| Compound | Symmetry | Case | Method | Work function Φ [eV] | expt. |
|---|---|---|---|---|---|
| SnMo3 | - | (0001) slab, thickness ≈ 9 Å, Cd substituted for the outermost Sn | DFT-PBEsol | 5.04 | - |
| copper monoxide | P42/mmc, tetragonal | (101)-oriented surface, 5.1 Å thick layer | DFT-PBEsol | 5.63 | CuO (C2/c): work function = 5.34 eV (photoelectric threshold of semiconductor, surface possibly not fully clean) |
| tantalum digermanide | - | (0001) slab, thickness ≈ 11 Å, Si substituted for the outermost Ge | DFT-PBEsol | 4.38 | - |
| L10 NiFe | - | (110)-oriented surface, 8.7 Å thick layer | AM05 | 4.21 | - |